Calculated properties

| Compound | System | Method | Remark | Result |
|---|---|---|---|---|
| bare rutile SnO2(110) | ordered monolayer of the thiol C18H38S (R-SH → RS* + H*, R = octadecyl, H* on a surface anion), molecular coverage 3.11 nm⁻², 2 per periodic cell | r²SCAN+rVV10 on rev-vdW-DF2 geometries | this kind of calculation missed its lab check; sensitive to the slab's thickness; such changes were mostly too negative | work function shift ΔΦ on coating (vacuum-level step, excluding band bending) -1.36 eV |
| gas-phase dissociative ionization e⁻ + ReO(NMe2) → ReO + NMe2⁺ + 2 e⁻ | - | B2GP-PLYP-D3(BJ)//ωB97X-D3(BJ) | not checked against measurements; a ground state's spin is unsure; lacks the spin-orbit correction; the ion is taken intact, though it has a lower isomer | thermochemical reaction threshold ΔE(0 K) 12.92 eV |